When GdRhAl (Pnma) is calculated with PBE+U, the calculated band gap on the k-point mesh, which may exceed the true gap (0 if below 0.1 eV) is 0.00 eV. When RbGd₂Ag₃Te₅ (Cmcm) is calculated with PBE+U, the calculated band gap on the k-point mesh, which may exceed the true gap (0 if below 0.1 eV) is 0.96 eV. When TmCo₉Si₄ (I4/mcm) is calculated with DFT (PBE) (remark: 4f levels left out), the calculated band gap on the k-point mesh, which may exceed the true gap (0 if below 0.1 eV) is 0.00 eV. When Tl₂NiAlF₇ (Imma) is calculated with PBE+U, the calculated band gap on the k-point mesh, which may exceed the true gap (0 if below 0.1 eV) is 3.44 eV. When Rb₄NiO₃ (P1̄) is calculated with DFT (r2SCAN), the calculated band gap on the k-point mesh, which may exceed the true gap (0 if below 0.1 eV) is 0.89 eV. We ran DFT (PBE) on Fe₄Co₈GaSi₃ (R3̄m) and found that its calculated band gap on the k-point mesh, which may exceed the true gap (0 if below 0.1 eV) is 0.00 eV. When Ba₂Lu₂Mn₄O₁₁ (Cmmm) is calculated with DFT (r2SCAN), the calculated band gap on the k-point mesh, which may exceed the true gap (0 if below 0.1 eV) is 0.00 eV. We ran PBE+U on BaGdZn (Pnma) and found that its calculated band gap on the k-point mesh, which may exceed the true gap (0 if below 0.1 eV) is 0.00 eV. When Hf₃Mn₂Cu₉P₇ (Amm2) is calculated with DFT (PBE), the calculated band gap on the k-point mesh, which may exceed the true gap (0 if below 0.1 eV) is 0.00 eV. We ran PBE+U on Mn₅MoO₈ (C2) and found that its calculated band gap on the k-point mesh, which may exceed the true gap (0 if below 0.1 eV) is 0.00 eV. We ran DFT (PBE) on DyPt₆Ni₂As₂ (C2/m) (remark: 4f levels left out) and found that its calculated band gap on the k-point mesh, which may exceed the true gap (0 if below 0.1 eV) is 0.00 eV. We ran DFT (r2SCAN) on PbMn3SnO9 (Cc) and found that its calculated band gap on the k-point mesh, which may exceed the true gap (0 if below 0.1 eV) is 0.00 eV.